Calculations on cyclo[C(CHCH$_{2}$)CHCHCHCH]* + O* → cyclo[C(CHCH)CHCHCHCH]* + OH* on Ir(211) with harmonic transition-state theory on RPBE//rev-vdW-DF2 yield a log10 of the forward rate constant in s⁻¹ (200 °C, per site at unit coverages) of -5.2, a log10 of the forward rate constant in s⁻¹ (300 °C, per site at unit coverages) of -2.1, a log10 of the forward rate constant in s⁻¹ (400 °C, per site at unit coverages) of 0.1 and a log10 of the backward rate constant in s⁻¹ (300 °C, per site at unit coverages) of 2.9.

Calculations on the reaction Ru(tmm)(CO)3 → Ru(tmm)(CO)2* + CO* (Ru(tmm)(CO)3 = tricarbonyl(trimethylenemethane)ruthenium) at a full inhibitor layer of N,N-dimethylaniline (bound by PhNMe2 → C8H10N* + ½ H2; 1.9 per nm²), less one molecule per cell, on bare Ru(0001) (1.57 nm² cell) with r2SCAN+rVV10 yield a reacting Ru-C distance at the transition state (shorter of two) of 1.87 Å, a reacting Ru-C distance at the transition state (longer of two) of 2.88 Å and a reacting Ru-Ru distance at the transition state of 2.80 Å.

Calculations on neutral loss of N2 on electron ionization of gaseous Mo(CO)2(N2) (products: Mo(CO)2⁺ + N2 + 2 e⁻) with PBE0-D3(BJ)//ωB97X-D3(BJ) (remark: not checked against measurements) yield a thermochemical threshold energy at 0 K of 8.46 eV.

Calculations on Al solute atom in the Σ9 (221)/[1$\bar{1}$0] symmetric tilt GB of face-centred cubic Cu (one segregated atom for every 0.77 nm² of boundary) with r2SCAN (remark: this method missed its lab check) yield a segregation energy from a substitutional site in bulk Cu (negative if bound) (most stable site) of -0.02 eV.

Calculations on the isolated neutral Ti–V diatomic system (lowest-energy state found, ratio of the interatomic potential to the unscreened nuclear repulsion) with scalar-relativistic r2SCAN (remark: not checked against measurements; r2SCAN's free Ti atom has a configuration that isn't the lowest in CCSD(T); r2SCAN's free V atom has a configuration that isn't the lowest in CCSD(T)) yield a screening function (0.8 Å apart) of 0.0178, a screening function (0.9 Å apart) of 0.0120, a screening function (1 Å apart) of 0.00785, a screening function (1.1 Å apart) of 0.00502, a screening function (1.2 Å apart) of 0.00303 and a screening function (1.3 Å apart) of 0.00165.

Calculations on S at the Ru/TiN coincidence phase boundary, (0001) plane of Ru against the Ti-terminated (111) plane of TiN (substitutional at the Ru site under greatest compression, 1.01 nm² per solute, 16:13 supercell matching, rotation 13.9°, in-plane strain in TiN of 0.3% and 0.3%) with r2SCAN (remark: not checked against measurements; an idealized interface, with no sites tried inside the TiN) yield a segregation energy from a substitutional site in bulk Ru (negative if bound) of -0.52 eV.

Calculations on interstitial N at the Σ3 (111)[1-10] symmetric tilt grain boundary in fluorite NiSi2 (one solute atom per 0.88 nm²) with RPBE (remark: not checked against measurements) yield a Rice-Wang change in the work of separation per solute atom (negative if embrittling) (solute left where the cleavage finds it) of 0.17 eV.

Calculations on a shorted capacitor of polar (Pca21) Hf0.5Zr0.5O2 (111) between Ru(0001) electrodes (6 cation planes thick, ordered alloy, hcp Ru strained to fit the film, abrupt single-domain model, polarization counted from cubic fluorite, with 1/2 O removed and 1/2 F added for each outermost cation at its top interface, polarized toward the top interface) with PBEsol on r2SCAN+rVV10 geometries (remark: not checked against measurements) yield an out-of-plane electric field in the film (negative if it opposes the polarization) of 0.6 MV/cm.